Calculated properties

rev-vdW-DF2 predicts that the transition state for diffusion of Cl into the Si-terminated TaSi2(10-12) surface (1.0 Cl atoms/nm², between its most stable site up to 2.15 Å deep and that 2.15 to 4.3 Å deep) (remark: the saddle leads to a state with a displaced host atom) has a maximum host-atom displacement of 0.81 Å and an elastic energy of the host crystal of 4.44 eV.